Calculated properties

| crystal | symmetry | case | method | remark | result |
|---|---|---|---|---|---|
| Ga3Y5 | C2/c | - | r²SCAN | - | crystal density 5.17 g/cm^3; energy relative to the most stable decomposition products 17 meV/atom; cohesive energy per atom 4.24 eV atom⁻¹; total density of states (TDOS) at EF 0.65 per eV per atom |
| CuAg2AsSe4 | I-4 | - | r2SCAN+rVV10 | - | atomic volume 24 Å³ per atom |
| Ag2BaSiTe4 | I222 | - | r2SCAN+rVV10 | - | crystal density 5.85 g/cm^3; energy relative to the most stable decomposition products 12 meV/atom; cohesive energy per atom 3.52 eV atom⁻¹ |
| VNiNa2F7 | Imma | - | HSE | - | atomic volume 13 Å³ per atom |
| Ca5Ge3 | I4/mcm | - | r²SCAN | - | G 31 GPa; Young's modulus E 74 GPa |
| LuLi3Br6 | C2 | - | r²SCAN | - | net magnetic moment μ 0.0 μ_B/atom |
| Zn2NBr | Pnma | - | r2SCAN+rVV10 | - | net magnetic moment μ 0.0 μ_B/atom |
| Bi4Pr5Te | I4/m | - | r²SCAN | - | G 33 GPa; Young's modulus E 82 GPa |
| TaHf8Te7Se32 | C2/m | - | vdW-DF-cx | - | atomic volume 26 Å³ per atom |
| ScIr5 | Cmmm | (131) surface | RPBE | on (131), with the saddle 0.02 eV below the gas | dissociative adsorption barrier of gas-phase CO2 (RPBE) 0.00 eV |
| rock-salt titanium(III) nitride(100) surface | Fm-3m | - | the study of adsorption in BEEF-vdW (on RPBE's structures) | - | BEEF-vdW ensemble uncertainty in the H adsorption energy 0.21 eV |
| CdZn15Ge16O48 | R3 | - | r2SCANh | - | ΔEf -1.8 eV atom⁻¹ |
| potassium nonachlorodimolybdate(III) | P63/m | - | r2SCAN+U+rVV10 | - | net magnetic moment μ 0.0 μ_B/atom |
| Pb2BrCl3 | C2/m | - | DD-r2SCANH with spin-orbit coupling | - | computed E_gap 4.3 eV |
| Zn4KSbO7 | P63mc | - | r²SCAN | - | ΔEf -1.7 eV atom⁻¹ |
| Ga8Pt2Co3 | Cmmm | - | GGA-PBEsol | - | bulk modulus B 151 GPa |